First-principles data

PBE+U predicts that Cs2Mn6O7 (P42/mnm) has a volume of 16 Å³/atom.